DFT results

Crystal  Symmetry  Theory  First moment of the normalized yttrium partial phonon density of states [cm^-1]  First moment of the normalized tantalum partial phonon density of states [cm^-1]  First moment of the normalized oxygen partial phonon density of states [cm^-1]
M'-YTaO4  P2/c  r2SCAN  188  186  457